Calculated properties

CuTiSn (P6<sub>3</sub>mc, no. 186), (10-10) facet, 3.8 Å slab by PBE → surface energy per unit area 1.4 J/m²
α-zirconium monosilicide (Pnma, no. 62), (100) facet, 6.9 Å slab by LDA (remark: doubtful: it includes the strain energy of another functional's geometry) → surface energy per unit area 2.7 J/m²
HgZrS<sub>3</sub> (R-3c, no. 167), (11-20) facet, 13.2 Å slab by MACE-MPA-0 (machine-learned potential) → surface energy per unit area 0.2 J/m²
Hf<sub>2</sub>Ag (I4/mmm, no. 139), (100) facet, 8.0 Å slab by PET-OMat-S (machine-learned potential) → surface energy per unit area 1.8 J/m²
Ag<sub>2</sub>LiCl<sub>2</sub>Br (P3m1, no. 156), (11-20) facet, 5.8 Å slab by PBE+D3 (remark: doubtful: it includes the strain energy of another functional's geometry) → surface energy per unit area 0.5 J/m²
hcp cobalt, (10-10) facet, 10.8 Å slab by MEAM (force field) → surface energy per unit area 2.1 J/m²; vs measured: Co (β (HCP), P63/mmc): mean surface energy 2.1 J/m²
KLaTi<sub>2</sub>O<sub>6</sub> (I-42m, no. 121), (100) facet, 5.5 Å slab by LDA (remark: doubtful: it includes the strain energy of another functional's geometry) → surface energy per unit area 1.0 J/m²
B2 potassium chloride (Pm-3m, no. 221), (110) facet, 15.9 Å slab by LDA (remark: doubtful: it includes the strain energy of another functional's geometry) → surface energy per unit area 0.3 J/m²; vs measured: KCl (Fm-3m): surface energy 0.11 J/m² (298 K)
ordered Hf<sub>0.5</sub>Zr<sub>0.5</sub>O<sub>2</sub> (Pmmn, no. 59), (010) facet, 7.2 Å slab by MACE-MPA-0 (machine-learned potential) → surface energy per unit area 0.9 J/m²
InGaAlSb<sub>3</sub> (P3m1, no. 156), (11-20) facet, 8.9 Å slab by PET-OMat-S (machine-learned potential) → surface energy per unit area 0.4 J/m²
hcp iron, (10-10) facet, 8.5 Å slab by PET-OMAD-S (machine-learned potential) → surface energy per unit area 3.3 J/m²; vs measured: Fe (Im-3m): mean surface energy 2.17 J/m²
TiAl3-type TaGa<sub>3</sub>, (100) facet, 7.6 Å slab by PBEsol → surface energy per unit area 1.7 J/m²
B2 RuAl (Pm-3m), (110) surface, 10.5 Å film by r2SCAN (remark: doubtful: it includes the strain energy of another functional's geometry) → surface energy per unit area 2.4 J/m²
CoPt (R-3m, no. 166), (11-20) facet, 6.6 Å slab by PBEsol (remark: doubtful: it includes the strain energy of another functional's geometry) → surface energy per unit area 2.7 J/m²
BaAl<sub>4</sub> (I4/mmm, no. 139), (100) facet, 9.0 Å slab by PBEsol → surface energy per unit area 0.9 J/m²
Fe3CoNi2 (Pmmm), (110) surface, 8.2 Å film by PBE → surface energy per unit area 2.2 J/m²
BeCdSSe (R3m), (11-20) surface, 7.7 Å film by PET-OMat-S+D3(BJ) (machine-learned potential) → surface energy per unit area 0.5 J/m²
Li<sub>4</sub>Mg<sub>2</sub>AuGa (R3m, no. 160), (11-20) facet, 9.2 Å slab by PBE → surface energy per unit area 0.7 J/m²
NiFe (R-3m), (10-11) surface, 6.4 Å film by PBEsol → surface energy per unit area 2.6 J/m²
Ga<sub>2</sub>NAs (P3m1, no. 156), (11-20) facet, 7.3 Å slab by WC (remark: doubtful: it includes the strain energy of another functional's geometry) → surface energy per unit area 0.3 J/m²
GaBP<sub>2</sub> (R3m, no. 160), (11-20) facet, 5.2 Å slab by LDA → surface energy per unit area 1.0 J/m²
ScGaAl2N4 (P4mm), (110) surface, 6.4 Å film by PET-OMAD-S (machine-learned potential) → surface energy per unit area 1.1 J/m²
Si<sub>3</sub>C (Pmn2<sub>1</sub>, no. 31), (100) facet, 6.7 Å slab by PW91 (remark: doubtful: it includes the strain energy of another functional's geometry) → surface energy per unit area 1.3 J/m²
wurtzite GaP (P63mc), (11-20) surface, 5.7 Å film by PET-OMAD-S (machine-learned potential) → surface energy per unit area 0.8 J/m²; vs measured: GaP (F-43m): surface energy 1.5 J/m² (single crystal, (110) face, indentation bend fracture)